DFT results

Compound	Symmetry	System	Theory	Remark	Highest optical phonon frequency at Γ [cm^-1]	experimental value
Mo3AlNi2	P3m1	-	DFT-HSE06	without LO-TO splitting	376	-
Cu3Au-type CdPt3	-	+1.6% biaxial strain in the (001) plane, other dimensions held	DFT-r2SCAN	without LO-TO splitting	174	-
CrTaNb	Imma	-	MACE-MPA-0 (machine-learned potential)	without LO-TO splitting	224	-
KHS	P2_1/m	+1.2% biaxial strain in the (001) plane	DFT-r2SCAN	without LO-TO splitting	2652	-
ScCd2	P6/mmm	-	BEEF-vdW	without LO-TO splitting	155	-
PtTa	P4/mmm	-	PET-OMAD-S (machine-learned potential)	without LO-TO splitting	160	-
Cd2AsI	I-42d	-	optB88-vdW	without LO-TO splitting	240	-
SrPb2Br5Cl	Cm	-	PET-OMat-S (machine-learned potential)	without LO-TO splitting	171	-
CrO	P4_2/mmc	-	DFT-r2SCAN	not the ground state; without LO-TO splitting	661	-
Ni5Co	Cmmm	-	DFT-r2SCAN	without LO-TO splitting	297	-
Zn2Cd4SeS3Te2	C2	-4.5% biaxial strain in the (001) plane, other dimensions held	Stillinger-Weber (force field)	without LO-TO splitting	459	-
AlLiCs2Cl6	Fm-3m	+1.5% biaxial strain in the (111) plane	vdW-DF-cx	without LO-TO splitting	345	-
NbFeO4	Pnc2	on the lattice of ScNbO4	SevenNet-0 (machine-learned potential)	without LO-TO splitting	782	unstrained NbFeO4 (monoclinic, P2/c): highest zone-centre phonon 818 cm⁻¹ (Ag, highest Raman-active mode, Raman spectroscopy)
KCuI2	I-42d	-	DFT-PBEsol	doubtful: it relaxed to a cell whose proportions differ from the given one's by over 8%; without LO-TO splitting	163	-
Ti2HfC	Cmmm	-	DFT-PBEsol	without LO-TO splitting	656	-
B5N4P	I-4	-	DFT-r2SCAN	without LO-TO splitting	1077	-